Calculations on an In atom (neighbours O at 2.07, 2.10, 2.10 and 2.44 Å; H at 1.80 Å; nearest metal Ga at 3.05 Å; 1.8 Å from the defect) at interstitial H (charge -1; as H on metal; nearest metals In at 1.8 Å, Ga at 3.0 Å, Ga at 3.0 Å, In at 3.0 Å and Zn at 3.1 Å) in low-density a-InGaZnO₄ (ρ = 4.75 g/cm³) with DFT-r2SCAN (remark: not checked against measurements; a learned potential made the glass; usually not the lowest form at this charge; without the cell's charged background, about 0.2 eV higher per unit of positive charge; with the core hole its sign may differ) yield an initial-state ΔBE(In 1s) vs. the In mean in the defect-free film of -0.43 eV and an In 1s BE shift (initial state only, same atom, defective minus pristine) of -0.82 eV.